Calculated properties

amorphous ternary oxide containing gallium and zinc in a mole ratio of 2 to 1, Ga atom (bonded to 4 O; 3.74 Å from the defect) at interstitial H (charge -1; as H on metal; nearest metals Ga at 1.7 Å, Zn at 1.8 Å, Ga at 2.2 Å, Zn at 3.0 Å and Ga at 3.1 Å); r2SCAN (remark: such values missed their lab check; a learned potential made the glass; usually not the lowest form at this charge); quadrupole coupling C_Q of ⁷¹Ga: 13.2 MHz; field-gradient asymmetry η: 0.84
gas-phase ligand exchange TaH3Cp2 + AlCl3 → TaH3CpCl + AlCpCl2; PW6B95-D3(BJ)//ωB97X-D3(BJ) (remark: not checked against measurements); transition-state enthalpy at 298 K (relative to the separated reactants, singlet path, step 1 of 2): 76.8 kJ/mol
HfO2:Gd (Pca2₁, 6.25% cation-site substitution, 1.56% of O sites vacant for charge balance), clamped to the polar phase's (111) plane at +2% biaxial strain, in its own lowest orientation, one quasi-random Hf30Gd2O63 cell; r²SCAN+rVV10 (remark: not checked against measurements); energy relative to the polar Pca21 film: 0.0 meV per formula unit
aqueous complex formation ([Hf(OH)2(H2O)6]^2+ + C4H6O5 = [Hf(C4H4O5)(H2O)5]^2+ + 3 H2O), ligand, in any protonation state: L-malate; PBE0-D3(BJ)/SMD//B3LYP-D4 with 12 explicit outer waters (remark: not checked against measurements, and ωB97M-V/SMD's mean absolute error on binding constants is 2.5 log units); log10 of the equilibrium constant at 25 °C: 7.7
α-Al2O3, C(O)-Cu(i) complex, charge 0, spin 1/2, about C1 symmetry, nucleus: O with 4 Al at 1.88 to 2.14 Å and 1 Cu at 2.10 Å, 2.1 Å from the atom with the most spin; r²SCAN on HSE06 geometries (remark: in a test radical the isotropic part was over 25% off the all-electron value); isotropic ¹⁷O hyperfine coupling a: -17.7 MHz; axial ¹⁷O hyperfine coupling b (A∥ = a + 2b): -5.72 MHz
polar o-phase (Pca21) Hf0.5Zr0.5O2 (111) layer between two grounded Rh (111) contacts, 6 cation planes thick, ordered alloy, fcc Rh strained to fit the film, abrupt single-domain model, polarization counted from cubic fluorite, with 1/2 O removed for each outermost cation at its top interface; LDA on r²SCAN+rVV10 geometries (remark: not checked against measurements); difference between the polarities in the two interfaces' mean electron barrier (polarized up minus down): -0.02 eV; energy difference between the polarities (polarized up minus down): 0.01 J/m²
single N atom + free-standing monolayer h-BN with a 6-atom, one-ring pore and 6 rim atoms each terminated by one H, at its deepest site; r²SCAN+rVV10 (remark: a lower state that displaces an atom of the sheet isn't counted); computed gap between the filled and empty levels at Γ (in a periodic sheet of 72 atoms): 2.32 eV
amorphous In-Zn oxide (In:Zn = 1:2), O atom (of a hydroxyl; neighbours Zn at 1.96 Å (which has 5 O), Zn at 2.02 Å (4 O), Zn at 2.03 Å (4 O); H at 0.968 Å; 0.97 Å from the defect) at interstitial H (charge +1; as a hydroxyl; nearest metals Zn at 2.5 Å, Zn at 2.6 Å, Zn at 2.6 Å, Zn at 2.7 Å and Zn at 2.9 Å); LAK ΔSCF on r²SCAN geometries (remark: a learned potential made the glass; without the cell's charged background, about 0.2 eV higher per unit of positive charge); core-level O 1s binding-energy shift (relative to its element's mean in the defect-free film): 2.06 eV
ZrSiO4 (space group I41/amd), F on O's site next to a vacancy of Zr, charge 0, spin 1/2, about C1 symmetry, nucleus: O with 1 Si at 1.61 Å and 2 Zr at 2.15 to 2.28 Å, 2.72 Å from the atom with the most spin; HSE06 (remark: this charge is never the stable one); principal ¹⁷O hyperfine value (smallest in size): 2.95 MHz; principal ¹⁷O hyperfine value (middle in size): 3.13 MHz; principal ¹⁷O hyperfine value (largest in size): -11.4 MHz; core-polarization part of the isotropic ¹⁷O hyperfine coupling: 3.76 MHz
adsorbed BH2 on Ir(211) with preadsorbed F at 14.6 atoms/nm², 1.09 nm² cell; RPBE//rev-vdW-DF2 (remark: the same calculation in rev-vdW-DF2 missed its lab check on clean surfaces; the layer rearranges into a higher form than its reference, and a lower one may exist; the layer has a lower arrangement that the search missed); formation energy (against BH3(g) and H2(g)): -0.88 eV
non-crystalline GeSe2, reaction Ge-Se + NH3 → Ge-NH2 + H-Se of one molecule with one Ge-Se bond, lowest found in a search over such bonds; rev-vdW-DF2 on r²SCAN+rVV10 geometries (remark: barely checked against measurements; a learned potential made the glass; probably about 0.2 eV too low, to judge by coupled cluster on molecules; a higher saddle may lie on the way); transition-state energy (relative to the free gas and the empty glass): 0.30 eV
Al7BN8 (space group Cm, monoclinic), point defect Au(i), an ordered alloy, in the growth that favours it most, with chemical potentials relative to the elements of 0 eV for Au; r²SCAN with HSE06 band edges (remark: a lower state may be missing; not checked against measurements); formation energy with Fermi level at valence band top (charge +2): 1.90 eV; formation energy with Fermi level at valence band top (charge +1): 2.14 eV; formation energy with Fermi level at valence band top (charge 0): 6.09 eV; formation energy with Fermi level at valence band top (charge -1): 9.68 eV; formation energy with Fermi level at valence band top (charge -2): 14.27 eV; formation energy with Fermi level at valence band top (charge -3): 18.95 eV
gaseous AlCl2(OEt), name: dichloro(ethoxo)aluminium; G0W0@ωB97X-D3(BJ)//ωB97X-D3(BJ) (remark: not checked against measurements); binding energy of occupied level 14 (counted from the highest, with levels of like energy grouped): 31.0 eV
free-standing monolayer 1H-WS2 with a vacancy of one W and three of its S neighbours (cut from the upper face), in a periodic sheet of 77 atoms; HSE06-D3(BJ) on r²SCAN+rVV10 geometries (remark: the defect has reconstructed, with an atom moved to another site); computed gap between the filled and empty levels at Γ: 1.38 eV
Si0.5Ge0.5(100) 2×1 with a single Cl bonded to each dimer atom, etch step (*Ge)(*Si)GeCl2 + Cl(g) → (*Si)GeCl3 + *Ge• (Cl• breaking the Ge-Ge back bond; once the site has reacted with 1 Cl2), at a site where one Ge atom starts bonded to Cl at 2.18, Cl at 2.27, Si at 2.44, Ge at 2.53 Å, 1.22 nm² cell; rev-vdW-DF2//r²SCAN+rVV10 (remark: r2SCAN+rVV10 missed its lab check on barriers; includes the strain of a crowded layer; one random arrangement of the alloy; semilocal DFT tends to lower or remove radicals' barriers; the saddle may be that of another motion); activation barrier (from the adsorbed state): 0.07 eV; reverse barrier: 1.48 eV
low-density amorphous structure of InGaZnO4 at 5.24 grams per cubic centimetre, H atom (neighbours Zn at 1.68 Å (which has 3 O), Zn at 1.68 Å (3 O); nearest O at 2.87 and 2.94 Å) at an O vacancy holding one H (charge 0; as H on metal; the missing O was bonded to 1 In and 2 Zn; nearest metals Zn at 1.6 Å, Zn at 2.0 Å, In at 2.1 Å, Zn at 3.8 Å and In at 4.0 Å); r2SCAN (remark: not checked against measurements; a learned potential made the glass; it may ionize in a larger cell; this form is never the stable one in HSE06); isotropic ¹H hyperfine coupling: 105 MHz; principal ¹H hyperfine value (smallest in size): 100 MHz; principal ¹H hyperfine value (middle in size): 101 MHz; principal ¹H hyperfine value (largest in size): 114 MHz
titanium at the coincidence-lattice interface between the (111) face of Cu and the (110) face of Mo, one solute atom per 1.11 nm², matched at 10:8 surface cells, rotated by 5.3°, Mo strained by 0.3% and -1.7%; PBEsol (remark: the same calculation in r2SCAN missed its lab check; an idealized interface, with no sites tried inside the Mo; the conductor would break within itself first); Rice-Wang change in the work of separation per solute atom (negative if embrittling) (solute on the Cu fracture surface): 0.40 eV
interstitial H at the coincidence interface of Al3Sc(111) with N-terminated wurtzite AlN(000-1), one solute atom per 1.16 nm², matched at 4:13 surface cells, rotated by 13.9°, AlN strained by 3.2% and 3.2%; r2SCAN (remark: this method missed its lab check; an idealized interface, with no sites tried inside the AlN; on the faces it's nearly two separate defects; the conductor would break within itself first; the fracture surfaces are metastable; includes a transfer of charge that parted faces wouldn't have); Rice-Wang change in the work of separation per solute atom (negative if embrittling) (solute on the AlN fracture surface): -2.09 eV; change in the work of separation per area (solute on the AlN fracture surface): -0.29 J/m²
gas-phase dissociative electron attachment e⁻ + SeH(OSiMe3) → SeH⁻ + OSiMe3; B2GP-PLYP-D3(BJ)//ωB97X-D3(BJ) (remark: not checked against measurements); thermochemical threshold energy at 0 K: 0.65 eV
α-quartz SiO2(10-10) at 7.6 vicinal silanol groups/nm², etch step (*O)3SiF + HF(g) → (*O)2SiF2 + *OH (HF breaking the Si-O back bond), 1.31 nm² cell; HSE06-D3(BJ)//r²SCAN+rVV10 (remark: not checked against measurements); adsorption energy before reaction (negative if bound): -0.65 eV; reaction energy (from the separated reactants to the product): -0.30 eV
HfO2 (amorphous, 6.7 surface OH per nm²), N atom (bonded to 2 C and Ta, and to Hf of the surface) of intact adsorbed Ta(NMe2)5, coverage 0.84 per nm²; HSE06 ΔSCF on r²SCAN+rVV10 geometries (remark: its lab check passed, but had no case like this; one small patch, and a learned potential made the glass; a bond of the surface opens); core-level N 1s binding energy (from the vacuum level of the adsorbate-free surface, calibrated to one measured line): 402.72 eV
reaction CO* → C* + O* on Si-terminated tetragonal WSi2(112) precovered with 9.6 CO per nm², 1.24 nm² cell; r²SCAN+rVV10//rev-vdW-DF2 (remark: the same calculation in rev-vdW-DF2 missed its lab check on clean surfaces' barriers; the surface itself rearranges; an adsorbed state may be short-lived; the layer has a lower arrangement that the search missed; the search may have missed a lower arrangement of the layer; may include a further rebuilding of the surface; the layer is metastable); activation barrier from the adsorbed reactant: 0.93 eV
amorphous ternary oxide containing indium and gallium in a mole ratio of 2 to 1, O atom (bonded to 4 In; 3.70 Å from the defect) at an O vacancy holding two H (charge +2; as one H on metal and a hydroxyl; the missing O was bonded to 2 In and 1 Ga; nearest metals Ga at 1.9 Å, In at 2.2 Å, In at 2.2 Å, In at 3.4 Å and In at 3.7 Å); r2SCAN (remark: not checked against measurements; a learned potential made the glass; without the cell's charged background, about 0.2 eV higher per unit of positive charge; with the core hole its sign may differ); initial-state O 1s binding-energy shift (relative to its element's mean in the defect-free film): 0.00 eV; initial-state O 1s binding-energy shift (relative to the same atom without the defect): -0.01 eV
gas-phase reaction Ru(acac)2(CO) + C6H5OH → RuH(OC6H5)(acac)2(CO), second reactant: a molecular model of a phenolic hydroxyl; surface modeled: an oxidised carbon mask, or a resist; acac: acetylacetonate; r²SCAN-D4//ωB97X-D3(BJ) (remark: not checked against measurements; the saddle lies below the product); activation enthalpy at 298 K (from separated reactants, singlet path): 79.4 kJ/mol